structurally distorted (100)-oriented cubic TaN with a bare surface, C atom (bonded to H, 2 C and Mg, and to Ta of the surface; C-C 1.42 to 1.43 Å, C-Mg 2.38 Å, C-surface Ta 2.81 Å) of intact adsorbed MgCp2, areal coverage of 0.65 per square nanometer by r2SCAN ΔSCF on r2SCAN+rVV10 geometries (remark: its lab check passed, but had no case like this; the thin slab distorts; the surface is metastable, as it has a lower form; partly dissociated, with a bond stretched by over 18%; the slab is probably too thin, so it may be 0.4 eV off) -> core-level C 1s binding energy (from the Fermi level, calibrated to one measured line) 285.15 eV
a-Ta₂O₅ functionalized with OH at 4.7 groups/nm², C atom (bonded to 2 H, C and S) of intact adsorbed EtSH, areal coverage of 0.79 per square nanometer by PBEsol ΔSCF on r2SCAN+rVV10 geometries (remark: its lab check passed, but had no case like this; one small patch, and a learned potential made the glass; the surface is metastable, as it has a lower form) -> core-level C 1s binding energy (from the vacuum level of the adsorbate-free surface, calibrated to one measured line) 290.44 eV
clean (010)-oriented NiSi surface (Pnma convention, b shorter than a and c), C atom (bonded to O and Co, and to Si of the surface) of intact adsorbed dicobalt hexacarbonyl tert-butylacetylene, areal coverage of 0.44 per square nanometer by r2SCAN ΔSCF on r2SCAN+rVV10 geometries (remark: its lab check passed, but had no case like this; the thin slab distorts; the surface is metastable, as it has a lower form; partly dissociated, with a bond stretched by over 18%; a bond of the surface opens) -> core-level C 1s binding energy (from the Fermi level, calibrated to one measured line) 285.24 eV
clean Ge(100)-p(2×2) with buckled dimers, C atom (bonded to H, 2 C and Mg; C-C 1.37 to 1.45 Å, C-Mg 2.52 Å; one of 2 alike) of intact adsorbed MgCp2, areal coverage of 0.78 per square nanometer by r2SCAN ΔSCF on r2SCAN+rVV10 geometries (remark: its lab check passed, but had no case like this; partly dissociated, with a bond stretched by over 18%; less sure, as electrons probably drifted into a level that the hole pulls down) -> core-level C 1s binding energy (from the vacuum level of the adsorbate-free surface, calibrated to one measured line) 289.20 eV
α-cristobalite SiO₂(101) surface with 2.4 OSi(CH3)3 and 2.4 OH groups per nm², C atom (in a molecule with no bond to the surface; bonded to 3 H and O; one of 3 alike) of intact adsorbed SiPh(OMe)3, areal coverage of 0.61 per square nanometer by PBEsol ΔSCF on r2SCAN+rVV10 geometries (remark: its lab check passed, but had no case like this; one of several forms of this termination) -> core-level C 1s binding energy (from the vacuum level of the adsorbate-free surface, calibrated to one measured line) 291.27 eV
hydroxylated anatase TiO₂(001) at a terminal OH coverage of 4.7 nm⁻², C atom (in C6H16N2Ti; bonded to 3 H and C; one of 2 alike) of the adsorbed product of the step O-H* + O-Ti(NEtMe)3* → (O)2Ti(NEtMe)2* + HNEtMe (earlier: Ti(NEtMe)4 binds at O-H and loses NEtMe as HNEtMe), areal coverage of 0.78 per square nanometer by HSE06 ΔSCF on r2SCAN+rVV10 geometries (remark: its lab check passed, but had no case like this; the real surface's full reconstruction is left out; the product may have lower forms) -> core-level C 1s binding energy (from the vacuum level of the adsorbate-free surface, calibrated to one measured line) 290.30 eV
hydroxylated (0001) surface of α-Al₂O₃ with a bridging OH density of 15.3 nm⁻², C atom (in C4H10AlO4; bonded to H, O and 2 C) of the adsorbed product of the step O-AlMe(OiPr)* + O3 → O-Al(OiPr)(OOOMe)* (earlier: AlMe2(OiPr) monomer binds at O-H and loses Me as CH4), areal coverage of 0.73 per square nanometer by PBEsol ΔSCF on r2SCAN+rVV10 geometries (remark: its lab check passed, but had no case like this; the product may have lower forms) -> core-level C 1s binding energy (from the vacuum level of the adsorbate-free surface, calibrated to one measured line) 290.23 eV
wurtzite ZnO(101̄0) fluorinated to 11.9 F/nm², C atom (bonded to H and 2 O) of intact adsorbed HCOOH, areal coverage of 0.75 per square nanometer by HSE06 ΔSCF on r2SCAN+rVV10 geometries (remark: its lab check passed, but had no case like this; the surface is metastable, as it has a lower form; at best metastable, as a reacted form is lower; less sure, as electrons probably drifted into a level that the hole pulls down) -> core-level C 1s binding energy (from the vacuum level of the adsorbate-free surface, calibrated to one measured line) 296.07 eV